Crystal & Case & Method & Remark & Binding energy (positive if bound) relative to interstitial F 6.3 Å into the amorphous InGaZnO4 (Fermi level at the VBM of amorphous InGaZnO4) [eV] \\
\hline
tungsten on the gallium site with added fluorine near the interface of a-Al2O3 on a-InGaZnO4 & distance from interface 1 into the amorphous InGaZnO4: 2.4 Å & DFT-HSE06 & one site in one model; includes a wider rearrangement of the stack; not checked against measurements & 1.70 \\